First-principles data

cubic calcium fluoride, Co_Ca
functional: HSE06
remark: this charge state isn't settled
shortest Co–F bond length, q = -3: 2.51 angstrom
cobalt displacement from the lattice site in the -3 charge state: 1.03 angstrom